1. macedonite (PbTiO₃), In_Ti defect: r2SCAN meta-GGA nearest-neighbour distance dNN of In (neighbour: O), charge -1 2.04 Å, off-center displacement of In (charge state -1) 0.06 Å